{"formula": "scheelite-type CaMoO4", "sg": "I41/a", "case": "(001) surface, 8.5 Å film", "xc": "rev-vdW-DF2", "ionization potential [eV]": 7.61}
{"formula": "monoclinic MgBeSe2", "sg": "Cm", "case": "(010) surface, thickness t = 5.8 Å", "xc": "HSE06", "ionization potential [eV]": 6.51}
{"formula": "MgC2", "sg": "P42/mnm", "case": "(100) surface, 11.8 Å film", "xc": "r2SCAN", "ionization potential [eV]": 6.45}
{"formula": "orthorhombic CsBi2F7", "sg": "Cmmm", "case": "(100) surface, thickness t = 3.6 Å", "xc": "r2SCAN", "ionization potential [eV]": 7.08}
{"formula": "rhombohedral SiSbTe3", "sg": "R-3", "case": "two-dimensional structure, 1L", "xc": "optPBE-vdW", "ionization potential [eV]": 5.27}
{"formula": "monoclinic Cu2CdSiSSe3", "sg": "Cm", "case": "(010) surface, thickness t = 8.0 Å", "xc": "PBEsol", "ionization potential [eV]": 5.52}
{"formula": "monoclinic IrSb2", "sg": "P2_1/c", "case": "(010) surface, thickness t = 6.6 Å", "xc": "HSE12", "ionization potential [eV]": 4.93}
{"formula": "orthorhombic YPdAs", "sg": "Pnma", "case": "(100) surface, thickness t = 3.5 Å", "xc": "HISS+SOC", "ionization potential [eV]": 2.55}
{"formula": "tetragonal Sr2CaBN3", "sg": "P4/mmm", "case": "(110) surface, thickness t = 13.0 Å", "xc": "SCAN+rVV10", "ionization potential [eV]": 2.68}
{"formula": "monoclinic MnBiS2Br", "sg": "C2/m", "case": "(100) surface, thickness t = 12.5 Å", "xc": "LDA", "remark": "not the ground state", "ionization potential [eV]": 4.19}
{"formula": "SnAs", "sg": "R3m", "case": "sheet, 2 layers", "xc": "PBEsol+D3", "ionization potential [eV]": 4.86}
{"formula": "orthorhombic Cd3Zn2Se2Te3", "sg": "Imm2", "case": "(100) surface, thickness t = 6.5 Å", "xc": "r2SCAN", "ionization potential [eV]": 5.43}
{"formula": "K2HOCl", "sg": "P21/m", "case": "(010) surface, 8.3 Å film", "xc": "r2SCAN", "ionization potential [eV]": 5.03}
{"formula": "alpha-cristobalite SiO2", "sg": "P41212", "case": "(001) surface, 8.8 Å film", "xc": "PBEsol", "ionization potential [eV]": 8.07, "observed": "SiO2 (amorphous): ionisation energy 9.4 eV"}
{"formula": "rhombohedral MgCd4S3Se2", "sg": "R3m", "case": "(11-20) surface, thickness t = 4.2 Å", "xc": "HSE06", "ionization potential [eV]": 6.55}
{"formula": "rhombohedral HfZr3Se8", "sg": "R-3m", "case": "two-dimensional structure, 3L", "xc": "rVV10", "ionization potential [eV]": 5.70}
{"formula": "rhombohedral Zn4S3Te", "sg": "R3m", "case": "(11-20) surface, thickness t = 9.8 Å", "xc": "HSE06", "ionization potential [eV]": 5.80}
{"formula": "Mg2CdZnSe4", "sg": "I-42m", "case": "(100) surface, 14.8 Å film", "xc": "r2SCAN", "ionization potential [eV]": 6.22}
{"formula": "La2RuAlO6", "sg": "R-3", "case": "(11-20) surface, 8.3 Å film", "xc": "r2SCAN", "ionization potential [eV]": 4.39}
{"formula": "FeTi2O5", "sg": "Cmcm", "case": "(001) surface, 15.0 Å film", "xc": "PBEsol", "ionization potential [eV]": 3.70}
{"formula": "KGeTe3", "sg": "P-1", "case": "(001) surface, 13.0 Å film", "xc": "PBEsol", "ionization potential [eV]": 3.75}
{"formula": "tetragonal MgF2", "case": "(100) surface, thickness t = 13.9 Å", "xc": "PBEsol", "ionization potential [eV]": 9.51}
{"formula": "cubic TiRhAs", "sg": "F-43m", "case": "(110) surface, thickness t = 4.1 Å", "xc": "SCAN+rVV10", "ionization potential [eV]": 4.28}
{"formula": "NaSrBi", "case": "(10-10) film, about 7 Å thick (on the ordered crystal's own axes)", "xc": "HISS+SOC", "ionization potential [eV]": 3.11}
{"formula": "monoclinic CsCl2", "sg": "C2/m", "case": "(010) surface, thickness t = 9.4 Å", "xc": "PBEsol", "ionization potential [eV]": 5.94}
{"formula": "monoclinic Ge2Si3", "sg": "C2/c", "case": "(100) surface, H-passivated thin film, t = 8.7 Å", "xc": "TM", "ionization potential [eV]": 5.04}
{"formula": "half-Heusler NaCdAs", "case": "(110) surface, thickness t = 13.8 Å", "xc": "HSE06", "ionization potential [eV]": 3.90}
{"formula": "Al3As2Sb", "sg": "P63mc", "case": "(10-10) surface, 3.6 Å film", "xc": "r2SCAN", "ionization potential [eV]": 5.29}
{"formula": "monoclinic In2GaAlSe6", "sg": "C2/c", "case": "(001) surface, thickness t = 5.3 Å", "xc": "HSE06", "ionization potential [eV]": 6.14}
{"formula": "Sb3AsSe6", "sg": "P21/m", "case": "sheet, 2 layers", "xc": "rev-vdW-DF2", "ionization potential [eV]": 4.91}
{"formula": "monoclinic KHO", "sg": "P2_1/c", "case": "(010) surface, thickness t = 9.8 Å", "xc": "LDA", "ionization potential [eV]": 4.35}
{"formula": "trigonal HfZr2S6", "sg": "P-3m1", "case": "(11-20) surface, thickness t = 4.7 Å", "xc": "r2SCAN", "ionization potential [eV]": 5.41}